{"compound": "Zn(C2H5) adsorbate on Rh(111)", "method": "optB88-vdW//rev-vdW-DF2", "remark": "the same calculation in rev-vdW-DF2 missed its lab check", "formation energy (against Zn(s), CH4(g) and H2(g)) [eV]": 0.45}
{"compound": "NH* on Si-terminated CoSi2(111) precovered by SiCl* at 5.4 nm⁻²", "system": "1.12 nm² surface supercell", "method": "RPBE//rev-vdW-DF2", "remark": "the same calculation in rev-vdW-DF2 missed its lab check on clean surfaces", "formation energy (against NH3(g) and H2(g)) [eV]": 0.86, "change in adsorption energy from the clean surface (positive if weaker) [eV]": 0.20}
{"compound": "V_O near the Al2O3/Al0.25Ga0.75N(0001) interface", "system": "4.7 Å inside the a-Al2O3 layer, measured from interface 2 with the N-face (000-1) of Al0.25Ga0.75N, site bonded to 3 Al atoms, with the Fermi level at the Al0.25Ga0.75N VBM and the O2 molecule as the chemical-potential reference", "method": "r2SCAN", "remark": "one site in one model; a lower structure may be missing; not checked against measurements", "formation energy (charge +2) [eV]": 2.03}
{"compound": "atomic hydrogen adsorbed on ruthenium (0001) with fluorine preadsorbed at 9.8 atoms/nm²", "system": "1.02 nm² surface supercell", "method": "RPBE//rev-vdW-DF2", "remark": "the same calculation in rev-vdW-DF2 missed its lab check on clean surfaces", "formation energy (against H2(g)) [eV]": -0.24, "change in adsorption energy from the clean surface (positive if weaker) [eV]": 0.23}
{"compound": "peroxide O-O dimer (self-trapped holes, defect charge +2) in amorphous In-Zn-O (1:3 In:Zn)", "system": "on atoms within a few Å of an O site at the top of the valence band, originally bonded to Zn at 1.91 Å, Zn at 2.06 Å, Zn at 2.08 Å, In at 2.15 Å, Fermi level at the conduction band minimum, against the perfect film", "method": "r2SCAN", "remark": "a learned potential made the glass; not checked against measurements, and a related check on crystals missed; one site in one model; the holes would rather be in the valence band", "formation energy (charge +2) [eV]": 2.54}
{"compound": "adsorbed CH on Ir(111) with preadsorbed C at 3.9 atoms/nm²", "system": "1.03 nm² surface supercell", "method": "rev-vdW-DF2", "remark": "this method missed its lab check on clean surfaces; the search may have missed a lower arrangement of the layer", "formation energy (against CH4(g) and H2(g)) [eV]": 0.88, "change in adsorption energy from the clean surface (positive if weaker) [eV]": 0.47}
{"compound": "Hf(HI)(NH)I/HfN(100) with mixed Hf/N termination", "method": "r2SCAN+rVV10//rev-vdW-DF2", "remark": "the same calculation in rev-vdW-DF2 missed its lab check; the program warned about an electronic state; some starts fell apart, so it may be short-lived", "formation energy (against Hf(s), HI(g), NH3(g) and H2(g)) [eV]": -4.34}
{"compound": "Sc(Me-amd)Cp adsorbed on Al/Sc-terminated Al3Sc(111)", "system": "Me-amd: N,N'-dimethylacetamidinate", "method": "r2SCAN+rVV10//rev-vdW-DF2", "remark": "the same calculation in rev-vdW-DF2 missed its lab check", "formation energy (against Sc(s), CH4(g), NH3(g) and H2(g)) [eV]": 6.77}
{"compound": "O interstitial in amorphous In-Ga-Zn-O (In:Ga:Zn = 1:3:6)", "system": "at a site where it rests at charge 0 as a peroxide ion, with O bonded to Ga at 1.95 Å, Zn at 2.00 Å, Zn at 2.23 Å, and O bonded to In at 2.31 Å, In at 2.36 Å, Fermi level at the conduction band minimum, against ½O2", "method": "HISS", "remark": "a learned potential made the glass; not checked against measurements, and a related check on crystals missed; one site in one model; includes a lasting rearrangement of the glass", "formation energy (charge -2) [eV]": -2.13}
{"compound": "one extra H2O molecule (intact or dissociated into two OH groups) in low-density a-InGaZnO4 (4.75 g/cm³)", "system": "at a site beside a void where it rests at charge 0 as two hydroxyls, with O bonded to Zn at 2.01 Å, In at 2.29 Å, In at 2.30 Å, and O bonded to Ga at 1.91 Å, In at 2.35 Å, Fermi level at the conduction band minimum, against water vapour", "method": "HSE06 (relaxed in HSE06)", "remark": "a learned potential made the glass; not checked against measurements, and a related check on crystals missed; without dispersion; one site in one model", "formation energy (charge 0) [eV]": -1.27}
{"compound": "nitrogen-on-oxygen substitutional defect in amorphous indium-gallium-zinc oxide (In:Ga:Zn molar ratio of 5:1:3)", "system": "O site originally coordinated by Zn (2.06 Å) and three In (2.09, 2.12, 2.46 Å), EF at the CBM, referenced to ½N2 and ½O2", "method": "r2SCAN", "remark": "a learned potential made the glass; not checked against measurements, and a related check on crystals missed; a single hole may be bound too weakly; one site in one model", "formation energy (charge 0) [eV]": 4.56}
{"compound": "adsorbed CH3O on Mo(110) with preadsorbed F at 7.1 atoms/nm²", "system": "1.12 nm² surface supercell", "method": "RPBE//rev-vdW-DF2", "remark": "the same calculation in rev-vdW-DF2 missed its lab check on clean surfaces", "formation energy (against CH4(g), H2O(g) and H2(g)) [eV]": 0.58, "change in adsorption energy from the clean surface (positive if weaker) [eV]": 0.27}
{"compound": "molecular O2 interstitial defect in amorphous InZnO (In/Zn = 5/1)", "system": "at a site beside a void where it rests at charge 0 as a triplet O2 molecule, with O bonded to In at 2.37 Å, In at 2.44 Å, and O bonded to no metal, Fermi level at the conduction band minimum, against O2 gas", "method": "HISS", "remark": "a learned potential made the glass; not checked against measurements, and a related check on crystals missed; without dispersion; one site in one model; includes a lasting rearrangement of the glass", "formation energy (charge -1) [eV]": 0.27}
{"compound": "Al(CH3)3F adsorbate on Al3Ta(110), Al-terminated", "method": "rev-vdW-DF2", "remark": "this method missed its lab check", "formation energy (against Al(s), CH4(g), HF(g) and H2(g)) [eV]": -0.81}
{"compound": "MoCp2(NH) adsorbed on Mo/N-terminated β-Mo2N(001)", "method": "rev-vdW-DF2", "remark": "this method missed its lab check; the program warned about an electronic state; some starts fell apart, so it may be short-lived", "formation energy (against Mo(s), CH4(g), NH3(g) and H2(g)) [eV]": 8.49}
{"compound": "O interstitial in amorphous In-Ga-Zn-O (In:Ga:Zn = 1:1:2)", "system": "at a site where it rests at charge 0 as a peroxide ion, with O bonded to Ga at 1.93 Å, In at 2.19 Å, and O bonded to In at 2.07 Å, Zn at 2.20 Å, Fermi level at the conduction band minimum, against ½O2", "method": "DD-PBE0", "remark": "a learned potential made the glass; not checked against measurements, and a related check on crystals missed; a single hole may be bound too weakly; one site in one model", "formation energy (charge -1) [eV]": 0.03}
{"compound": "interstitial H near the interface of amorphous SiO2 on amorphous InGaZnO4 (model 2)", "system": "4.0 Å into the amorphous SiO2 from interface 2, bonded to 1 O at charge +1, bonded to 1 Si at charge -1, Fermi level at the VBM of amorphous InGaZnO4, against H2 molecules", "method": "HISS", "remark": "one site in one model; not checked against measurements", "formation energy (charge 0) [eV]": 2.29, "formation energy (charge -1) [eV]": 5.42}
{"compound": "O interstitial in amorphous In-Ga-Zn-O (In:Ga:Zn = 4:1:1)", "system": "site-averaged, Fermi level at the conduction band minimum (n-type limit), ½O2 reference", "method": "DD-PBE0", "remark": "a learned potential made the glass; not checked against measurements, and a related check on crystals missed", "formation energy (charge 0) [eV]": 0.75, "formation energy (charge -2) [eV]": -1.30}
{"compound": "CCCCC/t-MoSi2(112) (Si-terminated)", "method": "RPBE//rev-vdW-DF2", "remark": "the same calculation in rev-vdW-DF2 missed its lab check; the surface itself rearranges", "formation energy (against CH4(g) and H2(g)) [eV]": 10.09}
{"compound": "absorbed moisture (a single H2O, molecular or as two -OH groups) in amorphous indium-gallium-zinc oxide with a metal atom ratio of 10:1:1", "system": "at a site beside a void where it rests at charge 0 as two hydroxyls, with O bonded to In at 2.26 Å, In at 2.32 Å, In at 2.33 Å, and O bonded to In at 2.15 Å, In at 2.18 Å, Fermi level at the conduction band minimum, against water vapour", "method": "r2SCAN", "remark": "a learned potential made the glass; not checked against measurements, and a related check on crystals missed; without dispersion; one site in one model", "formation energy (charge 0) [eV]": -1.48}
{"compound": "chlorine-on-oxygen substitutional defect in amorphous indium-gallium-zinc oxide (In:Ga:Zn molar ratio of 2:2:1)", "system": "at an O site originally bonded to In at 2.12 Å, Zn at 2.13 Å, In at 2.19 Å, In at 2.25 Å, Fermi level at the conduction band minimum, against ½Cl2 and ½O2", "method": "DD-PBE0", "remark": "a learned potential made the glass; not checked against measurements; one site in one model; includes a lasting rearrangement of the glass", "formation energy (charge -1) [eV]": 3.07}
{"compound": "oxygen interstitial (O_i) in amorphous In-Ga oxide with In:Ga = 1:1", "system": "where, in charge state 0, a peroxide bond joins an O bound to Ga (1.90 Å) and In (2.18, 2.53 Å) with an O bound to In (2.13, 2.43 Å), EF at the conduction band bottom, referenced to half the energy of O2", "method": "HSE06 (relaxed in HSE06)", "remark": "a learned potential made the glass; not checked against measurements, and a related check on crystals missed; one site in one model", "formation energy (charge 0) [eV]": 1.13, "formation energy (charge -1) [eV]": 0.36, "formation energy (charge -2) [eV]": -0.84}
{"compound": "H interstitial in amorphous In-Ga-Zn-O (In:Ga:Zn = 3:1:2)", "system": "site-averaged, Fermi level at the conduction band minimum (n-type limit), ½H2 reference", "method": "HISS", "remark": "a learned potential made the glass; not checked against measurements", "formation energy (charge +1) [eV]": -0.66, "formation energy (charge -1, counting only the hydride at -1) [eV]": 0.83}
{"compound": "SiClI2* on Si-terminated TiSi(210) (cell axes b < c < a)", "method": "RPBE//rev-vdW-DF2", "remark": "the same calculation in rev-vdW-DF2 missed its lab check; some starts fell apart, so it may be short-lived", "formation energy (against HCl(g), SiH4(g), HI(g) and H2(g)) [eV]": -2.82}